Crystal, Symmetry, Functional, Remark, Result
Zn4Hg3Se3Te4, R3m, r²SCAN, -, V/N 28.9 Å3/atom
TaMo, No. 227, HSE06, -, bulk modulus B_0 247 GPa
Nb2FeNi9, No. 123, HSE06, doubtful, E_f -0.13 eV per atom
Li4TeO5, No. 87, r²SCAN, doubtful, hole eff. mass (directional harmonic avg.) 3.625 m0